PET-OMAD-S (machine-learned potential) run on V2In (space group I4/mmm), (1 1 0) surface plane, 6.7 Å thick finished: surface energy = 1.79 J m⁻²
HSE12 run on Ni4ZnO8 (space group R-3m), neutral Li at an interstitial site, cell size N_atoms = 26 (remark: not the ground state) finished: net spin magnetization integrated over the cell = 5 μ_B, largest atomic spin magnetic moment = 1.742 μ_B
HISS run on Co5Pt6Cu, (010)-oriented film, approximately 11 Å in thickness, {110}-oriented with respect to the parent tetragonal axes (remark: doubtful: the run may have ended in a false, metastable or unconverged electronic or spin state) finished: work function = 4.89 eV
r²SCAN+rVV10 run on MoNiCu2 (space group P4mm), (1 1 0) surface plane, 3.7 Å thick finished: work function = 4.62 eV
r2SCAN run on Ti2Ga5 (space group P4/mbm), (1 0 0) surface plane, 18.1 Å thick finished: electronic DOS in a window of about ±0.2 eV centered on the Fermi energy = 0.676 states/eV per atom
HISS run on MoReS3Se (space group Cm) finished: electronic DOS in a window of about ±0.4 eV centered on the Fermi energy = 0.309 states/eV per atom
optB88-vdW run on Lu4Sc2IrO12 (space group P1) finished: largest atomic spin magnetic moment = 1.535 μ_B
r2SCAN run on Fe6Co4PdNi (space group P2/m), neutral Pd antisite on the Co site (site 1 of 2), relative to the pure elements, supercell of 24 atoms (remark: doubtful: it includes the strain energy of another functional's geometry) finished: defect formation enthalpy ΔHf = 0.92 eV
HSE06 run on β-diniobium carbide, Ce at the Nb position, 1-in-18 replacement finished: electronic DOS in a window of about ±0.4 eV centered on the Fermi energy = 0.425 states/eV per atom
r2SCAN run on Ga5AlP4Sb2 (space group Pmm2), neutral Al monovacancy, cell size N_atoms = 48 finished: calculated width of the largest electronic gap close to EF = 0.832 eV, calculated energy separation between the highest filled and lowest empty states = 0.000 eV
SOGGA run on In2HgTe2 (space group P-1), neutral Te monovacancy (6-fold site), relative to the pure elements, supercell of 30 atoms (remark: doubtful: it includes the strain energy of another functional's geometry) finished: defect formation enthalpy ΔHf = 1.52 eV
r2SCAN run on Co3AgCu2 (space group P3m1), (11-20) surface plane, 3.8 Å thick finished: net spin moment = 0.95 Bohr magnetons per atom